DFT results

Compound, Symmetry, System, experimental value, Functional, Computed band gap [eV]
hexagonal BaSe₃V, "P6₃/mmc, no. 194", "spin-polarized, FM", -, RPBE, 0.0
Ta2N, P-3m1, -, "Ta2N (phase not stated): band gap 0 eV (metallic, no gap)", r2SCAN+rVV10, 0.0